When Ca2H2Te in I4/mmm is calculated with r2SCAN, the volume is 18.9 Å³/atom. We ran r2SCAN on AgSb(PO$_4$)$_2$ in P$\bar{3}$, No. 147 and found that its volume is 12.6 Å³/atom. When ordered Zn$_2$In$_{0.5}$Ga$_{0.5}$ in F$\bar{4}$3m, No. 216 is calculated with r2SCAN, the volume is 17.0 Å³/atom. We ran r2SCAN on Ni4PtGa3 in Pmma and found that its volume is 12.3 Å³/atom.